First-principles data

Q: What does HSE06-D3(BJ)//r2SCAN+rVV10 give for the reaction O-GaMe2* + O3 → O-GaMe(CH2-OOOH)* (oxidant's insertion; following O-H* + GaMe3 → O-GaMe2* + CH4; the grafted Ga is bonded to one O and one OH of the surface) on hydroxylated (101) surface of α-cristobalite SiO₂, 4.9 OH nm⁻², all single silanols (1.63 nm² supercell) (remark: not checked against measurements; an electron probably moves on adsorption; one determinant describes ozone poorly; the surface has already gained unpaired spins)?
A: The activation barrier relative to the adsorbed state is 0.83 eV.

Q: What does r2SCAN+rVV10 give for the reaction Si-H* + SiH4 → Si-SiH3* + H2 on Si(110) surface with each topmost Si atom capped by one hydrogen atom (surface cell area 1.25 nm²) (remark: this method missed its lab check on barriers; a lower path may exist)?
A: The activation energy from the adsorbed state is 2.56 eV and the apparent barrier (transition state vs. separated reactants) is 2.41 eV.